First-principles data

According to SevenNet-l3i5 (machine-learned potential), TiPd7 [Fm-3m] (at p = 3 GPa) has an isotropic shear modulus μ (Hill approximation) of 62.37 GPa, a VRH Young's modulus of 170.1 GPa, an elastic stiffness constant C11 of 253.8 GPa, an elastic stiffness constant C12 of 184.8 GPa, an elastic stiffness constant C44 of 92.61 GPa and a Poisson's ratio (Hill) of 0.364.
According to MACE-MPA-0 (machine-learned potential), ordered RuGe0.5Si0.5 [P21] has an isotropic shear modulus μ (Hill approximation) of 98.63 GPa, a VRH Young's modulus of 246.9 GPa, a Poisson's ratio (Hill) of 0.252, a polycrystalline P-wave velocity of 5.741 km s⁻¹, a v_t (polycrystal) of 3.308 km s⁻¹ and a Debye temperature from elastic wave velocities of 454.3 K.